First-principles data

cubic Ag (Fm-3m, No. 225), complex formed by a C interstitial defect and a monovacancy (C(i)–V(Ag))
functional: RPBE + defect scattering theory
dilute-limit defect resistivity per at.%: 10.5 μΩ cm per at.%